First-principles data

Formula & Symmetry & System & Functional & Result \\
\hline
Bi1 Fe1 La1 O6 Sc1 & No. 146 & (0001) biaxial strain, ε = +2.4% & SevenNet-l3i5+D3(BJ) (machine-learned potential) & V/N 13.2 Å^3/atom \\
N4 Si2 Sn1 & No. 74 & - & r²SCAN & electron effective mass m* 0.37 m₀ \\